Computed values

SrFeCO<sub>2</sub> (space group P4/mmm), N<sub>C</sub>, 16.7% N by DFT-PBE => DOS near E<sub>F</sub> (about ±0.4 eV) 0.356 states/eV per atom, spin polarisation in the vicinity of the Fermi level -23.22 %, total spin magnetic moment of the cell 10.68 μ_B, highest spin magnetic moment among all atomic sites 2.399 μ_B
SrCu<sub>2</sub>Sb<sub>2</sub> (space group P4/nmm), neutral Cu<sub>Sb</sub> (5-fold site), 30-atom cell by DFT-PBE => DOS near E<sub>F</sub> (about ±0.4 eV) 0.252 states/eV per atom
NbVW2 (space group P2/m) by AM05 => DOS near E<sub>F</sub> (about ±0.4 eV) 0.791 states/eV per atom
NbPbS<sub>2</sub> (space group P6<sub>3</sub>/mmc), Se<sub>S</sub>, 6.25% Se by DFT-PBEsol (remark: doubtful) => DOS near E<sub>F</sub> (about ±0.4 eV) 0.340 states/eV per atom
Li<sub>2</sub>NiIn (space group F-43m) by DFT-r2SCAN => DOS near E<sub>F</sub> (about ±0.4 eV) 0.416 states/eV per atom
MoVS<sub>3</sub>Te (space group P3m1) by DFT (LDA) => DOS near E<sub>F</sub> (about ±0.4 eV) 0.478 states/eV per atom, highest spin magnetic moment among all atomic sites 0.004 μ_B
LiTiO<sub>2</sub> (space group P4/mmm), F<sub>O</sub> (next to 4 Li and 2 Ti), 1 in 16 by DFT-PBEsol => DOS near E<sub>F</sub> (about ±0.4 eV) 0.332 states/eV per atom
Ti<sub>2</sub>HfCN<sub>2</sub> (space group Immm), Bi<sub>Ti</sub>, 25% Bi by DFT-r2SCAN => DOS near E<sub>F</sub> (about ±0.4 eV) 0.366 states/eV per atom
Li2RhPtGa4 (space group R-3m), Pd substituting for Rh, under +2% of biaxial strain in the (0001) plane ({111} on the underlying cubic axes), 25% Pd by RPBE => DOS near E<sub>F</sub> (about ±0.4 eV) 0.304 states/eV per atom
ordered W<sub>0.5</sub>Mo<sub>0.5</sub>Ge<sub>0.5</sub>Si<sub>1.5</sub> (space group P4mm), under +2% of biaxial strain in the (001) plane by DFT-PBEsol => DOS near E<sub>F</sub> (about ±0.4 eV) 0.150 states/eV per atom
In<sub>2</sub>NP (space group P3m1) by DFT (LDA) => DOS near E<sub>F</sub> (about ±0.4 eV) 0.120 states/eV per atom
CrWMo<sub>2</sub>As<sub>4</sub>I<sub>4</sub>, freestanding sheet by optB88-vdW => DOS near E<sub>F</sub> (about ±0.4 eV) 0.498 states/eV per atom, spin polarisation in the vicinity of the Fermi level 8.91 %, highest spin magnetic moment among all atomic sites 1.103 μ_B
VWCrN<sub>3</sub> (space group P3m1), C<sub>N</sub> (next to 3 Cr and 3 W), 8.33% C by DFT-PBEsol => DOS near E<sub>F</sub> (about ±0.4 eV) 0.560 states/eV per atom
Hf2CSi (space group Pmc21) by optB88-vdW => DOS near E<sub>F</sub> (about ±0.4 eV) 0.276 states/eV per atom
TiVCo<sub>2</sub>Si<sub>2</sub> (space group Pmn2<sub>1</sub>) by DFT-r2SCAN => DOS near E<sub>F</sub> (about ±0.4 eV) 0.729 states/eV per atom
Mg<sub>4</sub>Ag<sub>3</sub>Au (space group Im-3m) by PBE+D4 => DOS near E<sub>F</sub> (about ±0.4 eV) 0.273 states/eV per atom, ΔH<sub>mix</sub> relative to MgAu (Pm-3m) and MgAg (Pm-3m) -4.098 meV atom⁻¹